Simulation summary

r2SCAN meta-GGA predicts that PdPtB2 in I-4m2 (at 4.5 GPa) (remark: without LO-TO splitting) has a highest-frequency Γ mode without LO–TO splitting of 994 cm^-1.
DFT (PBEsol) gives Ru2CoAl4 in R-3m (remark: without LO-TO splitting) a highest-frequency Γ mode without LO–TO splitting of 351 cm^-1.
r2SCAN meta-GGA gives Hg₃SSe₂ in C2/c (remark: without LO-TO splitting) a highest-frequency Γ mode without LO–TO splitting of 332 cm^-1.
r2SCAN+D3(BJ)-ATM predicts that Rb₂Li₂ZnCdSe₄ in C222 (remark: without LO-TO splitting) has a highest-frequency Γ mode without LO–TO splitting of 378 cm^-1.
MACE-MPA-0 (machine-learned potential) gives CsRbK₂BeAs₂ in R3m (remark: without LO-TO splitting) a highest-frequency Γ mode without LO–TO splitting of 803 cm^-1.
HSE06 hybrid DFT predicts that BaZnAg3 in I4mm (remark: without LO-TO splitting) has a highest-frequency Γ mode without LO–TO splitting of 146 cm^-1.
vdW-DF2 gives CdI2-type nickel dioxide (under uniaxial strain of +0.8% in the [11̄00] direction) (remark: doubtful: it relaxed to a cell whose proportions differ from the given one's by over 8%; without LO-TO splitting) a highest-frequency Γ mode without LO–TO splitting of 591 cm^-1.
r2SCAN meta-GGA gives L12 PtCu₃ (pressurized to 3 GPa) (remark: without LO-TO splitting) a highest-frequency Γ mode without LO–TO splitting of 243 cm^-1.
SevenNet-l3i5 (machine-learned potential) predicts that Y₄ZrScZn₆ in C2/m (remark: without LO-TO splitting) has a highest-frequency Γ mode without LO–TO splitting of 164 cm^-1.
DFT (PBEsol) predicts that Ca₂PdRh in Fm3̄m (remark: without LO-TO splitting) has a highest-frequency Γ mode without LO–TO splitting of 221 cm^-1.
PET-MAD-S 1.6 (machine-learned potential) predicts that YLuV2Se8 in I-4 (+1.5% biaxial strain in the (001) plane) (remark: without LO-TO splitting) has a highest-frequency Γ mode without LO–TO splitting of 335 cm^-1.
r2SCAN meta-GGA predicts that HfZrAs₂S₂ in Imm2 (remark: without LO-TO splitting) has a highest-frequency Γ mode without LO–TO splitting of 324 cm^-1.
HSE06+D3(BJ) gives In₃GaSe₂S₂ in R3m (+2% biaxial (0001) strain at constant perpendicular cell length) (remark: without LO-TO splitting) a highest-frequency Γ mode without LO–TO splitting of 288 cm^-1.
DFT (PBEsol) predicts that TiIr₄Pt in F4̄3m (remark: without LO-TO splitting) has a highest-frequency Γ mode without LO–TO splitting of 309 cm^-1.
HISS predicts that ScPt₂Si₂ in I4/mmm (remark: without LO-TO splitting) has a highest-frequency Γ mode without LO–TO splitting of 576 cm^-1.
DFT (PBEsol) predicts that NiAgCu3 in Imm2 (+1.5% biaxial strain in the (001) plane) (remark: without LO-TO splitting) has a highest-frequency Γ mode without LO–TO splitting of 246 cm^-1.